We ran r2SCAN ΔSCF on HSE06 geometries on an O atom (bonded to 1 C at 1.47 Å and 1 Si at 1.64 Å with an angle of 115°; bonded to the added C; 0.8 Å into the amorphous SiO2 from the interface at the Si face (0001) of 4H-SiC) at interstitial C (charge 0; 1.0 Å into the amorphous SiO2 from the interface at the Si face (0001) of 4H-SiC) in a stack of 4H-SiC/SiO2 heterostructure formed on the polar faces (remark: atoms' shifts narrowly missed their lab check; one small model of the interface; a bond of the stack has broken) and found that its O 1s core-level shift relative to the same atom in the defect-free structure is -0.41 eV.